DFT results

| formula | space group | system | method | result | experimental value |
|---|---|---|---|---|---|
| AsMn4P3 | P-6m2, hexagonal | - | r²SCAN | mean atomic volume 15.5 Å³/atom | - |
| orthorhombic CrNdO3 | - | - | r²SCAN | ΔEf -3.16 eV/atom | - |
| scacchite (Cl2Mn) | - | - | r2SCAN+U+rVV10 | maximum local magnetic moment 4.50 μ_B; magnetisation μ0M 0.00 T; ferromagnetic stabilization energy relative to the lowest competing magnetic order -1 meV per magnetic atom | - |
| F3Fe | R32, rhombohedral | transition: Néel | r2SCAN linear response, Monte Carlo | linear-response Néel temperature TN 459 K | F3Fe (α, rhombohedral, R-3c): Néel temperature = 365 K |
| half-Heusler AsMnNi | - | - | r²SCAN | maximum local magnetic moment 3.74 μ_B; magnetisation μ0M 1.06 T; absolute spin polarisation at the Fermi level 81 %; ferromagnetic stabilization energy relative to the lowest competing magnetic order 189 meV per magnetic atom | - |
| B2O6ThZn | P-4n2, tetragonal | - | LDA | ΔEf -2.92 eV/atom | - |
| AsCsFe2S | I4mm, tetragonal | - | r²SCAN | ΔEf -0.62 eV/atom | - |
| FLi | Fm-3m, cubic | - | r²SCAN | Vox vs. Li 6.34 V; cathodic limit vs. Li 0.00 V; first-step Li extraction capacity 1033 mAh/g; first-step Li uptake capacity 0 mAh/g | - |